Calculations on a single Mo adatom on Ga-substituted Ru(0001) (Ga in 1/4 of the top layer) with DFT-PBEsol (remark: the same calculation in r2SCAN+rVV10 missed its lab check on metal adatoms; the added element's arrangement is assumed) yield an Eb of the adatom relative to the free atom (negative = bound) of -5.932 eV.
Calculations on a single Co adatom on In-substituted Cu(100) (In in 1/4 of the top layer) with DFT-PBEsol (remark: the same calculation in r2SCAN+rVV10 missed its lab check on metal adatoms; the adatom is metastable, as it's lower once it enters or rearranges the surface; the added element's arrangement is assumed) yield an Eb of the adatom relative to the free atom (negative = bound) of -3.542 eV.